Simulation summary

amorphous InGaZnO4 of low density (4.75 g/cm³), Zn atom (bonded to 4 O at 1.89 to 2.21 Å), defect-free, quenched sample 1 / r2SCAN with semicore states (remark: such values missed their lab check; a learned potential made the glass; the sign means little, as η is near 1) / electric quadrupole interaction constant C_Q(⁶⁷Zn) 28.8 MHz